At the scalar-relativistic LDA level, an isolated pair of neutral S and In atoms (lowest electronic state found, relative to the separate atoms) (remark: not checked against measurements) shows an interatomic potential at 0.7 Å of 503.4 eV, an interatomic potential at 0.8 Å of 299.8 eV, an interatomic potential at 0.9 Å of 182.5 eV, an interatomic potential at 1 Å of 114.7 eV, an interatomic potential at 1.1 Å of 73.79 eV and an interatomic potential at 1.2 Å of 47.82 eV.

At the scalar-relativistic r2SCAN level, the yttrium–tellurium neutral-atom pair in isolation (lowest-energy state found, with respect to the isolated atoms) (remark: not checked against measurements) shows an interatomic potential at 0.8 Å of 607.6 eV, an interatomic potential at 0.9 Å of 382.3 eV, an interatomic potential at 1 Å of 251.5 eV, an interatomic potential at 1.1 Å of 170.6 eV, an interatomic potential at 1.2 Å of 116.8 eV and an interatomic potential at 1.3 Å of 80.07 eV.

At the scalar-relativistic Hartree-Fock level, the nitrogen–strontium neutral-atom pair in isolation (lowest-energy state found, with respect to the isolated atoms) (remark: not checked against measurements) shows an interatomic potential at 0.15 Å of 8893.6 eV, an interatomic potential at 0.2 Å of 5176.8 eV, an interatomic potential at 0.25 Å of 3360.4 eV, an interatomic potential at 0.3 Å of 2242.0 eV, an interatomic potential at 0.35 Å of 1535.0 eV and an interatomic potential at 0.4 Å of 1082.8 eV.

According to scalar-relativistic MP2, the cobalt–cadmium neutral-atom pair in isolation (lowest-energy state found, with respect to the isolated atoms) (remark: not checked against measurements) has an interatomic potential at 0.8 Å of 357.0 eV, an interatomic potential at 0.9 Å of 225.6 eV, an interatomic potential at 1 Å of 145.6 eV, an interatomic potential at 1.1 Å of 94.58 eV, an interatomic potential at 1.2 Å of 61.51 eV and an interatomic potential at 1.5 Å of 17.43 eV.